hydroxylated MgO(111), with 13.1 bridging OH per nm², reaction O-H* + Ti(NMe2)4 → O-Ti(NMe2)3* + HNMe2 (first ligand exchange), 0.91 nm² cell by r²SCAN+rVV10 -> zero-point energy correction to the adsorption energy before reaction 0.00 eV, ZPE contribution to ΔE_rxn (separated products relative to separated reactants) 0.04 eV
bimolecular surface reaction of WCl5 and AlH3Cl adsorbates to WHCl5 and AlH2Cl adsorbates on the (110) face of tungsten by harmonic transition-state theory on RPBE//rev-vdW-DF2 (remark: a pose with a barely broken bond is lower; the path's real top is probably higher; only an estimate, as no saddle converged) -> log10 of the backward rate constant in site⁻¹ s⁻¹ at 300 °C and unit coverages 13.1
the reaction Rh(hfac)(CO)2* → Rh(CF3C(O)CC(CF3)O)(CO)2* + H* on Rh(211) precovered with 4.5 Si per nm², 1.78 nm² cell, hfac: hexafluoroacetylacetonate by r²SCAN+rVV10//rev-vdW-DF2 (remark: the same calculation in rev-vdW-DF2 missed its lab check on clean surfaces' barriers; the slab's lower magnetic state isn't used; it binds differently on the clean surface) -> difference in gas-referenced transition-state energy between the covered and clean surfaces (covered − clean) -0.02 eV
tetragonal perovskite TiPbO3, As-for-O substitution (AsO), at the 1b Wyckoff position with 1 Ti nearest neighbours, average distance 1.76 Å by HSE (remark: a further charge may be stable; not checked against measurements) -> upper limit of the stable charge-state range 7 e
free-standing (-111) slab of monoclinic (P21/c) Hf0.5Zr0.5O2 with 6 cation layers, alternate hafnium and zirconium planes, bare faces, 2 scandium in place of hafnium and 1 oxygen vacancy per 44 Å² cell, dopants in the first cation layer from the surface by r²SCAN on r²SCAN+rVV10 geometries (remark: the same calculation in r2SCAN+rVV10 missed its lab check) -> Sc dopant segregation energy from the center of the film (negative favors segregation) -0.673 eV per Sc
F/NH-terminated β-Si3N4(0001) (6.0 F/nm², 6.0 NH/nm²), etch step (*N)2SiF2 + H(g) → (*N)SiF2• + *NH (H• breaking the Si-N back bond, from the N side; once the site has reacted with 1 HF; the site also has a dative bond to *NH2), supercell cross-section 1.50 nm² by HSE06-D3(BJ)//r²SCAN+rVV10 (remark: not checked against measurements; its electronic state is in doubt) -> energy of reaction (infinitely separated reactants to product) 0.92 eV
amorphous indium gallium zinc oxide with an atomic ratio of In:Ga:Zn = 1:1:4, Zn atom (bonded to 4 O; 3.40 Å from the defect) at an O vacancy (charge +2; the missing O was bonded to 1 In and 2 Zn; nearest metals Zn at 1.9 Å, Zn at 2.2 Å, Zn at 2.6 Å, In at 3.0 Å and In at 3.4 Å) by LAK on r²SCAN geometries (remark: such values missed their lab check; a learned potential made the glass; the sign means little, as η is near 1) -> ⁶⁷Zn quadrupole coupling constant (C_Q) -16.2 MHz
wurtzite ZnO (P63mc), C on O's site, net spin 1 μB at charge +3 and 0 μB at charge +2, in a metastable form at charge +3 by HSE06 + one-dimensional multiphonon theory (remark: one charge is never the lowest (negative U); from an extrapolated curve; near or past the s-wave limit, so it only shows fast capture; such values missed their lab check badly, and real capture can be far faster) -> electron capture cross-section σn at 300 K via direct multiphonon emission, defect charge q = +3 before capture 2.6e-13 cm², electron capture cross-section σn at 150 K via direct multiphonon emission, defect charge q = +3 before capture 1.5e-13 cm², electron capture cross-section σn at 450 K via direct multiphonon emission, defect charge q = +3 before capture 3.6e-13 cm², electron capture coefficient Cn at 300 K by direct multiphonon capture, initial charge state +3 6.2e-06 cm³/s, activation energy of the electron capture cross-section near 300 K, charge state +3 0.02 eV